Calculated properties

crystal; system; method; change in zero-point energy upon adsorption, before reaction [eV]; zero-point correction ΔE_ZPE to the energy of reaction from isolated reactants to isolated products [eV]
hydrogen-terminated germanium (111) with one Ge-H bond per top-layer atom; etch step (*Ge)SiBr3 + HBr(g) → *GeH + SiBr4(g) (HBr breaking the last Si-Ge back bond), supercell cross-section 1.25 nm²; r2SCAN+rVV10; 0.02; 0.05